Simulation summary

According to r2SCAN+rVV10, the (100) surface of YNi4Sb2 (P42/mnm) (11.1 Å film) (remark: doubtful: the cells may differ in a second way, such as a distortion that only some of them made, so their differences needn't come from the stated change) has an electronic DOS in a window of about ±0.2 eV centered on the Fermi energy of 0.852 states/eV per atom.

At the DFT-HSE06 level, the (100) surface of Ag3AsS4 (I-42m) (5.6 Å film) shows an average nearest-neighbour interatomic distance of 2.261 angstrom, a distance between the top and bottom atomic planes of the slab of 5.441 angstrom and a min. internuclear distance of 2.120 angstrom.

At the DFT-HSE06 level, an IrHfGe(10-10) slab (P63mc, No. 186) (11.0 Å film) (remark: doubtful: the cells may differ in a second way, such as a distortion that only some of them made, so their differences needn't come from the stated change) shows a vacuum work function of 4.80 eV.

According to DFT-r2SCAN, a Cu2PSe4(101) slab (I-42m, No. 121) (9.7 Å film) has a theoretical bandgap of 0.00 eV.